Computed values

An O atom (bonded to 1 In and 3 Zn; 3.88 Å from the defect) at an O vacancy (charge +2; the missing O was bonded to 1 In, 1 Ga and 1 Zn; nearest metals In at 2.2 Å, Ga at 2.4 Å, Zn at 2.7 Å, Zn at 2.8 Å and In at 3.2 Å) in amorphous InGaZnO4 (a-InGaZnO4) was studied in HSE06 on r2SCAN geometries (remark: such values missed their lab check; a learned potential made the glass), where its ¹⁷O C_Q equals -1.35 MHz. Within HSE06 on r2SCAN geometries, an O atom (bonded to 3 In; 3.65 Å from the defect) at an O vacancy (charge +2; the missing O was bonded to 1 In, 1 Ga and 1 Zn; nearest metals Zn at 2.1 Å, Ga at 2.4 Å, In at 2.5 Å, In at 3.0 Å and Zn at 3.0 Å) in amorphous In-Ga-Zn oxide (In:Ga:Zn = 4:2:3) (remark: such values missed their lab check; a learned potential made the glass) is found to have a ¹⁷O C_Q of 4.60 MHz. An O atom (bonded to 1 Ga and 3 Zn; 3.18 Å from the defect) at interstitial H (charge -1; as H on metal; nearest metals Zn at 1.6 Å, Ga at 2.2 Å, Ga at 2.4 Å, Ga at 2.9 Å and Ga at 3.0 Å) in a-Ga-Zn-O (cation ratio Ga:Zn = 1:1) was studied in DFT-r2SCAN (remark: such values missed their lab check; a learned potential made the glass; usually not the lowest form at this charge), where its ¹⁷O C_Q equals 2.19 MHz and its asymmetry η_Q of the quadrupole coupling tensor equals 0.89. Within DFT-r2SCAN, an O atom (bonded to 1 Ga and 3 Zn at 1.85 to 2.16 Å) in amorphous 1:3:2 indium-gallium-zinc oxide (no defects, quench #1) (remark: such values missed their lab check; a learned potential made the glass) is found to have a ¹⁷O C_Q of -2.41 MHz and an asymmetry η_Q of the quadrupole coupling tensor of 0.67. An O atom (bonded to 2 Ga and 1 Zn; 2.60 Å from the defect) at an O vacancy (charge 0; the missing O was bonded to 2 In and 1 Ga; nearest metals In at 2.0 Å, In at 2.4 Å, Ga at 2.6 Å, Zn at 3.1 Å and In at 3.8 Å) in amorphous In-Ga-Zn oxide (In:Ga:Zn = 1:1:2) was studied in HSE06 on r2SCAN geometries (remark: such values missed their lab check; a learned potential made the glass), where its ¹⁷O C_Q equals 5.36 MHz. Within DFT-r2SCAN, an O atom (bonded to 4 In; 3.27 Å from the defect) at an O vacancy (charge 0; the missing O was bonded to 3 In; nearest metals In at 1.7 Å, In at 2.0 Å, In at 2.1 Å, In at 3.7 Å and In at 3.7 Å) in a-In-Ga-O (cation ratio In:Ga = 3:1) (remark: such values missed their lab check; a learned potential made the glass; the structure isn't a minimum in HSE06; it may ionize in a larger cell) is found to have a ¹⁷O C_Q of 0.60 MHz and an asymmetry η_Q of the quadrupole coupling tensor of 0.56. Within LAK on r2SCAN geometries, an O atom (bonded to 1 In and 2 Ga; 2.78 Å from the defect) at interstitial H (charge -1; as H on metal; nearest metals Zn at 1.8 Å, In at 1.9 Å, Zn at 2.8 Å, Ga at 3.0 Å and Zn at 3.2 Å) in amorphous 1:2:1 indium-gallium-zinc oxide (remark: such values missed their lab check; a learned potential made the glass; usually not the lowest form at this charge; includes a lasting rearrangement of the glass) is found to have a ¹⁷O C_Q of 3.50 MHz. Within LAK on r2SCAN geometries, an O atom (bonded to 4 In at 2.09 to 2.23 Å) in amorphous In-Ga-Zn oxide (In:Ga:Zn = 2:1:1) (defect-free, quenched sample 5) (remark: such values missed their lab check; a learned potential made the glass) is found to have a ¹⁷O C_Q of 2.07 MHz.